Calculated properties

Crystal & Space group & System & Theory & Density of states within about 0.4 eV of the Fermi level [states/eV per atom] \\
\hline
Ge1 Pd2 Pt2 Si3 & Pm, No. 6 & Ga$_{\mathrm{Ge}}$ center, sublattice concentration 1/4 & r²SCAN & 0.239 \\